Computed values

compound & space group & case & functional & remark & classical electron capture barrier at charge +2 from the configuration coordinate diagram [eV] \\
\hline
InGaZnO$_{4}$ & P2/m, #10 & W-F pair (W$_\text{In}$–F$_\text{i}$), cation-ordered structure, In site coordinated by 6 O, average distance 2.19 Å, total magnetic moment 0 μB for q = +2 and 1 μB for q = +1, metastable configuration for q = +1 & DD-r2SCAN & from an extrapolated curve; such barriers missed their lab check, and real ones can be far lower & 0.00 \\